Within mBEEF, cubic intermetallic HfNiBi (space group F-43m) ((110)-plane biaxial strain: +3%) is found to have a N(E) within ~0.2 eV of E_F of 0.581 states/eV per atom, an avg. Fermi velocity v_F of 4.743 10⁵ m/s, an E_strain of 16.92 meV per atom and an average in-plane stress (tensile positive) of 4.529 GPa.

Within HSE06 hybrid DFT, orthorhombic intermetallic TaW3Mo2 (space group Cmm2) is found to have a N(E) within ~0.2 eV of E_F of 0.340 states/eV per atom.

orthorhombic intermetallic MgRuSn (space group Pmmm) (keeping the MgRuGa lattice) was studied in DFT-LDA, where its N(E) within ~0.2 eV of E_F equals 0.380 states/eV per atom and its avg. Fermi velocity v_F equals 7.681 10⁵ m/s.

Within DFT (PBEsol), orthorhombic molybdenum diphosphide (space group Cmc21) (+4.5% [001]/[010] shear strain) is found to have a N(E) within ~0.2 eV of E_F of 0.170 states/eV per atom, an orientationally averaged unscreened plasma frequency of 2.076 eV, a ρ_0λ averaged over transport directions of 45.98 10⁻¹⁶ Ω m², an E_strain of 14.39 meV per atom and a τ_shear of 7.100 GPa.

tetragonal ordered Hf0.5Zr1.5Hg (space group P4mm) (keeping the HfZr3Pt2 lattice) was studied in MS-B86bl, where its N(E) within ~0.2 eV of E_F equals 0.888 states/eV per atom.

Within DFT-LDA, HfGe2 (space group Cmcm) is found to have a N(E) within ~0.2 eV of E_F of 0.264 states/eV per atom.

tetragonal magnesium niobium silicide (MgNb2Si2) (space group P4/mbm) (keeping the MgMo2Si2 lattice) was studied in DFT (PBEsol), where its N(E) within ~0.2 eV of E_F equals 0.688 states/eV per atom.

tetragonal intermetallic Ta2Ru (space group P4/mmm) was studied in HSE06 hybrid DFT, where its N(E) within ~0.2 eV of E_F equals 0.517 states/eV per atom.

TaVCr4Ga2 (space group I4/mmm) was studied in r2SCAN meta-GGA (remark: doubtful), where its N(E) within ~0.2 eV of E_F equals 0.627 states/eV per atom, its spin polarization P close to the Fermi level equals -36.11 % and its largest local magnetic moment (spin contribution) equals 2.516 μ_B.

trigonal intermetallic Fe3PtNi2 (space group P3m1) was studied in PBEsol+SOC, where its N(E) within ~0.2 eV of E_F equals 0.994 states/eV per atom, its largest local magnetic moment (spin contribution) equals 2.734 μ_B and its maximum absolute local orbital moment equals 0.087 μ_B.

Within MS2, Ir7Rh (space group Fm-3m) is found to have a N(E) within ~0.2 eV of E_F of 0.920 states/eV per atom.

B2 MnNi (ε_[110] = +1.6%, uniaxial) was studied in r2SCAN meta-GGA, where its N(E) within ~0.2 eV of E_F equals 0.522 states/eV per atom, its avg. Fermi velocity v_F equals 4.222 10⁵ m/s, its spin polarization P close to the Fermi level equals -38.31 %, its largest local magnetic moment (spin contribution) equals 3.882 μ_B, its E_strain equals 2.216 meV per atom and its uniaxial normal stress (compression negative) equals 3.604 GPa.

W-phase MgYZn2 was studied in TM, where its N(E) within ~0.2 eV of E_F equals 0.340 states/eV per atom and its avg. Fermi velocity v_F equals 7.821 10⁵ m/s.

Within WC, trigonal intermetallic BaScAu2Ga2 (space group P-3m1) is found to have a N(E) within ~0.2 eV of E_F of 0.560 states/eV per atom.

Within HSEsol, orthorhombic strontium zinc silicide (Sr2ZnSi) (space group Amm2) is found to have a N(E) within ~0.2 eV of E_F of 0.445 states/eV per atom, an avg. Fermi velocity v_F of 2.886 10⁵ m/s, a G_Hill of 24.09 GPa, an aggregate Young's modulus Y (VRH) of 58.74 GPa, a ν_H of 0.219 and a speed of sound (longitudinal, polycrystalline) of 4.190 km s⁻¹.

Within HSE12, tetragonal intermetallic Sr2CaAl3 (space group P4/mmm) is found to have a N(E) within ~0.2 eV of E_F of 0.437 states/eV per atom.

hexagonal titanium monosulphide (space group P63/mmc) (ε_[1-100] = -3.6%, uniaxial) was studied in r2SCAN+rVV10, where its N(E) within ~0.2 eV of E_F equals 0.467 states/eV per atom, its avg. Fermi velocity v_F equals 2.911 10⁵ m/s, its E_strain equals 9.570 meV per atom and its uniaxial normal stress (compression negative) equals -6.454 GPa.

Mg3Pt2Au (space group P4/mmm) was studied in r2SCAN-L, where its N(E) within ~0.2 eV of E_F equals 0.256 states/eV per atom.

tetragonal intermetallic PdNiSn4 (space group P4/mmm) (at 2 GPa) was studied in DFT (PBEsol), where its N(E) within ~0.2 eV of E_F equals 0.429 states/eV per atom.

trigonal ordered In0.5Al1.5NAs (space group P3m1) was studied in optB86b-vdW, where its N(E) within ~0.2 eV of E_F equals 0.110 states/eV per atom.

tetragonal intermetallic NbRhPtZn (space group I-4m2) was studied in DFT (PBEsol), where its N(E) within ~0.2 eV of E_F equals 0.423 states/eV per atom, its avg. Fermi velocity v_F equals 3.336 10⁵ m/s, its G_Hill equals 80.34 GPa, its aggregate Young's modulus Y (VRH) equals 216.4 GPa, its c11 equals 282.6 GPa and its c12 equals 222.9 GPa.

Within DFT-LDA, Fe2AlGe (space group Fm-3m) is found to have a N(E) within ~0.2 eV of E_F of 0.856 states/eV per atom, an avg. Fermi velocity v_F of 3.050 10⁵ m/s and a largest local magnetic moment (spin contribution) of 0.000 μ_B.

orthorhombic tungsten aluminum oxide (WAlO4) (space group Cmmm) was studied in DFT (PBEsol), where its N(E) within ~0.2 eV of E_F equals 0.218 states/eV per atom, its G_Hill equals 143.3 GPa, its aggregate Young's modulus Y (VRH) equals 361.9 GPa, its energy relative to the C2/m phase equals 40.02 meV per atom, its ν_H equals 0.262 and its speed of sound (longitudinal, polycrystalline) equals 7.626 km s⁻¹.

Within WC, IrGe (space group P213) is found to have a N(E) within ~0.2 eV of E_F of 0.179 states/eV per atom.

W2Ti2Si3Ge (space group Pm) was studied in HSE06 hybrid DFT, where its N(E) within ~0.2 eV of E_F equals 0.404 states/eV per atom.

SrPdRuGe2 (space group I-4m2) was studied in AM05, where its N(E) within ~0.2 eV of E_F equals 0.351 states/eV per atom.

tetragonal intermetallic Co2Pt2IrAl (space group P4mm) (keeping the Co2Pt2NiAl lattice) was studied in TPSS, where its N(E) within ~0.2 eV of E_F equals 0.947 states/eV per atom, its spin polarization P close to the Fermi level equals -39.01 % and its largest local magnetic moment (spin contribution) equals 1.850 μ_B.

TaGeSi (space group C2/c) was studied in mBEEF, where its N(E) within ~0.2 eV of E_F equals 0.289 states/eV per atom.

tetragonal intermetallic TiIr2In (space group P4/mmm) (keeping the ScIr2In lattice) was studied in HSE06 hybrid DFT, where its N(E) within ~0.2 eV of E_F equals 0.295 states/eV per atom and its avg. Fermi velocity v_F equals 6.096 10⁵ m/s.

Within BEEF-vdW, Nb2IrPt5 (space group I4/mmm) (-2% uniaxial strain along [100]) is found to have a N(E) within ~0.2 eV of E_F of 1.003 states/eV per atom, an E_strain of 6.488 meV per atom and a uniaxial normal stress (compression negative) of -6.752 GPa.

Within r2SCAN meta-GGA, tetragonal intermetallic HfZrAuAg (space group P4mm) is found to have a N(E) within ~0.2 eV of E_F of 0.506 states/eV per atom, an avg. Fermi velocity v_F of 4.835 10⁵ m/s, an orientationally averaged unscreened plasma frequency of 4.269 eV, an intraband plasma energy for polarisation parallel to the basal plane of 4.430 eV, an unscreened plasma frequency along c of 3.927 eV and a ρ_0λ averaged over transport directions of 14.39 10⁻¹⁶ Ω m².

tetragonal calcium osmium platinum silicide (CaOsPtSi2) (space group I-4m2) was studied in optB86b-vdW, where its N(E) within ~0.2 eV of E_F equals 0.310 states/eV per atom.